DFT results

Ti(OMe)4 adsorbed on amorphous SiO2 with 4.1 OH per nm², molecularly adsorbed at 0.69 per nm² | HSE06-D3//r2SCAN+rVV10 (remark: the same calculation in r2SCAN+rVV10 missed its lab check; one small patch, and a learned potential made the glass; counts from the monomer, though the vapour can be largely dimers; the surface is metastable, as it has a lower form) | adsorption energy (negative if bound) -1.37 eV
Hf(NMe2)4 adsorbed on fluorinated bixbyite In2O3(111), with 3.4 bridging F per nm², molecularly adsorbed at 0.56 per nm² | rev-vdW-DF2//r2SCAN+rVV10 (remark: not checked against measurements; a bond of the surface opens) | adsorption energy (negative if bound) -2.32 eV
atomic O adsorbed on GaN(0001), with three F for every four top Ga atoms, 0.95 adsorbates per nm² | ωB97M-V//r2SCAN+rVV10 (remark: not checked against measurements; the slab has an unscreened polarization field; a bond of the surface opens) | adsorption energy (negative if bound) -2.79 eV | adsorption energy using one-half the total energy of free O2 as the zero -0.12 eV
N2O adsorbed on β-Si3N4(0001) with 6.0 F and 6.0 NH per nm², coverage 0.67 per nm², intact | RPBE-D3//r2SCAN+rVV10 (remark: not checked against measurements) | adsorption energy (negative if bound) -0.20 eV